{"compound": "BiSb2Sc4", "space_group": "I-42d", "system": "cadmium on the antimony site (Cd_Sb), 1 in 8", "method": "HSE06 hybrid DFT", "DOS near EF (about ±0.4 eV) [states/eV per atom]": 0.803}
{"compound": "CaCu4Ni", "space_group": "P-6m2", "system": "neutral nickel interstitial (Ni_i), 36-atom cell", "method": "DFT-LDA", "DOS near EF (about ±0.4 eV) [states/eV per atom]": 0.400}
{"compound": "Ir4Pt4Cu5Ni", "space_group": "P1", "method": "HSE06 hybrid DFT", "DOS near EF (about ±0.4 eV) [states/eV per atom]": 0.642}
{"compound": "ordered Hf0.5Zr0.5Zn2", "space_group": "F-43m", "method": "DFT-LDA", "DOS near EF (about ±0.4 eV) [states/eV per atom]": 0.958}
{"compound": "Zr3Ti2Pt3", "space_group": "P63/mcm", "system": "neutral Ti interstitial, 32-atom cell", "method": "HISS", "DOS near EF (about ±0.4 eV) [states/eV per atom]": 0.630}
{"compound": "Mn5Si3-type Si3Zr5", "space_group": "P63/mcm", "system": "chromium on the zirconium site (Cr_Zr) (8-fold site), 10% Cr", "method": "OFR2", "DOS near EF (about ±0.4 eV) [states/eV per atom]": 0.539}
{"compound": "Al3CoSn2Zr3", "space_group": "P31m", "system": "neutral cobalt-on-tin antisite defect (Co_Sn), 27-atom cell", "method": "DFT-LDA", "remark": "doubtful: the cells may be in different spin or electronic states, so their differences needn't come from the stated change", "DOS near EF (about ±0.4 eV) [states/eV per atom]": 0.655}
{"compound": "PtSe6Ti3", "space_group": "R-3", "system": "neutral titanium vacancy defect (Vac_Ti) (site 2 of 2), 30-atom cell", "method": "r2SCAN+SOC", "DOS near EF (about ±0.4 eV) [states/eV per atom]": 0.511}